NiGaO3 [R-3], (110) facet, 8.0 Å thick layer / HSE06 hybrid DFT / calculated band gap 1.45 eV
Cu2HfSe3 [P2_1/m] / DFT-LDA / calculated band gap 0.52 eV
Sr2YSbO6 [P2_1/c], (010) facet, 11.7 Å thick layer / HISS+SOC / calculated band gap 4.61 eV
NaRhS2 [P-3m1], (11-20) facet, 10.8 Å thick layer / HSE06 hybrid DFT / calculated band gap 1.31 eV
Ru2CoNi [P-6m2], (11-20) facet, 5.2 Å thick layer / HSE06 hybrid DFT / calculated band gap 0.00 eV
RuI3 [R-3], sheet, 1 layer / optB88-vdW / calculated band gap 0.00 eV
Ca6AuSb2, (10-10)-cut slab, approximately 14 Å thick, indexed in the unit cell of the ordered structure / r2SCAN meta-GGA / calculated band gap 0.00 eV
Li3Tl2Br5 [C2/m] / HISS / calculated band gap 4.25 eV
Y7Pt2Se2 [Imm2] / HSE12 / calculated band gap 0.00 eV
Ga2TeS [P6_3mc] / evGW0@r2SCAN / calculated band gap 1.74 eV
TiIrCuAl [F-43m] / DFT (PBEsol) / calculated band gap 0.00 eV
BaAuIn2Si [I4mm], (100) facet, 9.2 Å thick layer / mBEEF / calculated band gap 0.00 eV
CdTiAlGa [Pmm2] / DFT-LDA / calculated band gap 0.00 eV
FeWO4Cl [P4/nmm], two-dimensional crystal, 1 layer thick / PBEsol+U (remark: not the ground state) / calculated band gap 2.43 eV
CoAu2Zn5 [I4/mmm], (100) facet, 9.8 Å thick layer / DFT-LDA / calculated band gap 0.00 eV
MgInBi [F-43m], (110) facet, 9.9 Å thick layer / HSEsol / calculated band gap 0.00 eV
Cd5SSe2Te2 [Cm], (010) facet, 6.6 Å thick layer / HISS / calculated band gap 2.60 eV
HfCuZn [P-6m2], (11-20) facet, 8.6 Å thick layer / HSE06 hybrid DFT / calculated band gap 0.00 eV
RhNi3Ag2 [P1] / HSE06 hybrid DFT / calculated band gap 0.00 eV
BaSrAgBi [F-43m] / HSEsol / calculated band gap 0.25 eV
Be2SnGeP4 [I-4] / HSE06 hybrid DFT / calculated band gap 1.64 eV
Zr4GaSnC2 [P-6m2] / DFT-LDA / calculated band gap 0.00 eV
HfZrAs2S2 [Imm2], (100) facet, 7.1 Å thick layer / optB88-vdW / calculated band gap 0.00 eV
MgZn3Cd2S2Se4 [Cm] / HSE06 hybrid DFT / calculated band gap 2.19 eV